Computed values

orthorhombic Au3 Cu1 La2 (space group Fmmm, #69); DFT-r2SCAN; wavelength (dip in reflectance): 520 nm; reflectance (dip in reflectance): 43 %
rhombohedral Ba2 Ga1 Pd1 (space group R3m, #160); r2SCAN+rVV10; wavelength (dip in reflectance): 400 nm; reflectance (dip in reflectance): 25 %